α-cristobalite SiO2(101) with a surface Cl concentration of 4.9 × 10¹⁴ atoms/cm², etch step (*O)SiCl3 + HCl(g) + H2O(g) → *OH + H2O(g) + SiCl4(g) (HCl breaking the last Si-O back bond, with H2O as the proton's relay; once the site has reacted with 2 HCl), 1.63 nm² supercell by transition-state theory on HSE06-D3(BJ)//r2SCAN+rVV10 with a ωB97M-V cluster correction (remark: r2SCAN+rVV10 missed its lab check on barriers) → log10 k (k in s⁻¹, reaction from the adsorbed state, 25 °C) -17.4, log10 k (k in s⁻¹, reaction from the adsorbed state, 250 °C) -5.4, log10 k (k in s⁻¹, reaction from the adsorbed state, 600 °C) 0.8